First-principles data

Within PBEsol, paramontroseite vanadium dioxide (-2.4% biaxial strain in the (010) plane, other dimensions held) is found to have a net spin moment of 0.3 μB/atom.
FeBaSeO6 [C2, No. 5] (two-up, two-down spin sequence) was studied in optPBE-vdW, where its net spin moment equals 0.0 μB/atom.
Within PBEsol, Ta<sub>3</sub>Nb<sub>4</sub>Fe [P4/mmm] (spins alternating (100) planes) is found to have a net spin moment of 0.0 μB/atom.
Within PBEsol, RbCuCoTe<sub>2</sub> [I-4m2] (on the lattice of RbCuMnTe2) is found to have a net spin moment of 0.4 μB/atom.
FeCo4Cu8 [C2/m] (at 8 GPa) was studied in HISS, where its net spin moment equals 0.9 μB/atom.
MnTi<sub>2</sub>Se<sub>4</sub> [C2/m] (spins up-up-down) was studied in PBEsol, where its net spin moment equals 0.2 μB/atom.
CeIn2 [Cmmm] was studied in r2SCAN, where its net spin moment equals 0.0 μB/atom.
Within r2SCAN, CuMnO<sub>2</sub> [P-1] (-0.5% uniaxial strain along [100]) is found to have a net spin moment of 0.0 μB/atom.
VSnS<sub>2</sub>Se<sub>2</sub> [P-3m1] was studied in rev-vdW-DF2, where its net spin moment equals 0.2 μB/atom.
Within PBEsol, Ni<sub>3</sub>O<sub>2</sub> [Cmcm] is found to have a net spin moment of 0.4 μB/atom.
Within r²SCAN-L, Gd<sub>2</sub>CN<sub>2</sub>O<sub>2</sub> [P-3m1] is found to have a net spin moment of 2.0 μB/atom.
Measurements on unstrained Mn2Sn (P63/mmc) find a saturation moment per atom of 0.9 μB. Within PBEsol, Mn<sub>2</sub>Sn [P-62m] (on the lattice of Mn2Ge) is found to have a net spin moment of 1.8 μB/atom.
Within vdW-DF-cx, Mn<sub>2</sub>NiMg<sub>3</sub> [P4/mmm] (on the lattice of Mn2NiAl3) is found to have a net spin moment of 0.9 μB/atom.
Mn<sub>3</sub>Pd<sub>7</sub> [C2/m] (spins alternating (010) planes) was studied in LDA, where its net spin moment equals 0.0 μB/atom.
Fe<sub>3</sub>Co<sub>2</sub>Al<sub>3</sub> [R3m] was studied in PBEsol, where its net spin moment equals 0.4 μB/atom.
Au<sub>2</sub>CoSn [F-43m] was studied in BEEF-vdW, where its net spin moment equals 0.4 μB/atom.